Simulation summary

We ran hybrid DFT (HSE06) on interstitial B in monoclinic HfO2 in P21/c (net spin 0 μB at charge +3 and 1 μB at charge +2, in a metastable form at charge +2) (remark: one charge is never the lowest (negative U); the host also self-traps holes; such energies were too low in their lab check) and found that its classical (Franck-Condon) emission energy for radiative hole capture at charge +2 is 3.87 eV.

When Sc_Si in diamond cubic Si (net spin 0 μB at charge +1 and 1 μB at charge 0, in a metastable form at charge +1) is calculated with hybrid DFT (HSE06) (remark: a lower electronic state was found; one charge would lose its carrier to a band; such energies were too low in their lab check), the vertical emission energy for recombination of a conduction band electron with the defect in charge state +1 is 0.95 eV and the vertical absorption energy for exciting a valence band electron to the defect at charge +1 is 0.18 eV.

When Va_C in cubic C in Fd3̄m (net spin 0 μB at charge 0 and 1 μB at charge -1, in a metastable form at charge -1) is calculated with DD-r2SCAN (remark: the spin is unsure; may be a broken-symmetry spin state; such values missed their lab check), the vertical emission energy for recombination of a conduction band electron with the defect in charge state 0 is 2.72 eV, the vertical photoionisation energy for electron release from charge state -1 is 2.97 eV, the classical (Franck-Condon) emission energy for radiative hole capture at charge -1 is 2.62 eV and the vertical absorption energy for exciting a valence band electron to the defect at charge 0 is 2.86 eV.

We ran DD-r2SCAN on Au_Si in α-quartz SiO₂ (net spin 1 μB at charge 0 and 0 μB at charge -1) (remark: such values missed their lab check) and found that its vertical emission energy for recombination of a conduction band electron with the defect in charge state 0 is 5.92 eV, its vertical photoionisation energy for electron release from charge state -1 is 8.09 eV, its classical (Franck-Condon) emission energy for radiative hole capture at charge -1 is 2.49 eV and its vertical absorption energy for exciting a valence band electron to the defect at charge 0 is 4.66 eV.

We ran DD-r2SCAN on Hᵢ–Be_Si in 4H-SiC in P6₃mc (on the quasi-cubic site of Si, net spin 1 μB at charge 0 and 0 μB at charge -1, in a metastable form at charge -1) (remark: such values missed their lab check) and found that its vertical emission energy for recombination of a conduction band electron with the defect in charge state 0 is 2.54 eV and its vertical absorption energy for exciting a valence band electron to the defect at charge 0 is 0.96 eV.

We ran HISS on Ge_Zr in baddeleyite (ZrO₂) (net spin 0 μB at charge 0 and 1 μB at charge -1) (remark: one charge is never the lowest (negative U); the host also self-traps holes; such values missed their lab check) and found that its classical (Franck-Condon) emission energy for radiative hole capture at charge -1 is 2.42 eV.

We ran DD-r2SCAN on Va_In in monoclinic InGaZnO₄ in P2/m (with its cations ordered, on the In site with 6 O neighbours at a mean 2.19 Å, net spin 1 μB at charge -2 and 0 μB at charge -3) (remark: such values missed their lab check) and found that its vertical emission energy for recombination of a conduction band electron with the defect in charge state -2 is 0.63 eV, its vertical photoionisation energy for electron release from charge state -3 is 3.10 eV, its classical (Franck-Condon) emission energy for radiative hole capture at charge -3 is 0.98 eV and its vertical absorption energy for exciting a valence band electron to the defect at charge -2 is 3.45 eV.

When Hᵢ–Va_Ga in wurtzite GaN in P6₃mc (net spin 2 μB at charge 0 and 1 μB at charge -1) is calculated with DD-r2SCAN (remark: the spin is unsure; such values missed their lab check), the vertical emission energy for recombination of a conduction band electron with the defect in charge state 0 is 1.44 eV, the vertical photoionisation energy for electron release from charge state -1 is 2.66 eV, the classical (Franck-Condon) emission energy for radiative hole capture at charge -1 is 1.03 eV and the vertical absorption energy for exciting a valence band electron to the defect at charge 0 is 2.25 eV.

We ran DFT (r2SCAN) on Ge on Si's site next to a vacancy of N in β-Si3N4 in P63/m (on the N site with 3 Si neighbours at a mean 1.74 Å, net spin 0 μB at charge +1 and 1 μB at charge 0, in a metastable form at charge 0) (remark: such energies were too low in their lab check) and found that its vertical emission energy for recombination of a conduction band electron with the defect in charge state +1 is 1.43 eV, its vertical photoionisation energy for electron release from charge state 0 is 3.03 eV, its classical (Franck-Condon) emission energy for radiative hole capture at charge 0 is 1.95 eV and its vertical absorption energy for exciting a valence band electron to the defect at charge +1 is 3.56 eV.

When Se_O in alpha-Al₂O₃ (net spin 1 μB at charge +5 and 0 μB at charge +4) is calculated with HISS (remark: it has rearranged away from the named sites; an unsure charge correction; such values missed their lab check), the vertical emission energy for recombination of a conduction band electron with the defect in charge state +5 is 6.45 eV, the vertical photoionisation energy for electron release from charge state +4 is 9.25 eV, the classical (Franck-Condon) emission energy for radiative hole capture at charge +4 is 0.20 eV and the vertical absorption energy for exciting a valence band electron to the defect at charge +5 is 3.00 eV.

When Cu_Hf in monoclinic ordered Hf₀.₅Zr₀.₅O₂ in Pc (net spin 2 μB at charge -1 and 1 μB at charge -2) is calculated with DFT (r2SCAN) (remark: the host also self-traps holes; such energies were too low in their lab check), the classical (Franck-Condon) emission energy for radiative hole capture at charge -2 is 0.43 eV and the vertical absorption energy for exciting a valence band electron to the defect at charge -1 is 2.13 eV.